- near-interface oxygen vacancy in a-SiO2/a-InGaZnO4, structural model 2, 5.4 Å into the amorphous SiO2 from interface 1, total charge 0, reaction: Si-Si + a free H atom → Si• + H-Si, or a bridge of H: LC-ωPBE (remark: one path at one site in one model; the start was held apart, and is no minimum; not checked against measurements) reaction energy -1.05 eV
- near-interface Si dangling bond with two O and one Si back-bonds at SiO2 on Si(001) (model 2), 0.9 Å into the amorphous SiO2 from interface 1, total charge 0, reaction: Si• + HCl → Si-Cl + H: r²SCAN (remark: one path at one site in one model; not checked against measurements) reaction energy 0.23 eV